Simulation summary

Formula; Space group; Method; Result
Mn2CoPt2Ni3; Amm2; PET-OMat-S (machine-learned potential); "shear modulus (VRH average) 85.03 GPa; Hill-averaged Young's modulus 215.7 GPa; ν_H 0.269; polycrystalline longitudinal sound velocity 4.714 km/s; shear sound speed (polycrystalline) 2.651 km/s; Debye temperature (elastic) 377.3 K"
KrF3; P21/c; rVV10; "shear modulus (VRH average) 6.61 GPa; Hill-averaged Young's modulus 17.41 GPa; ν_H 0.318"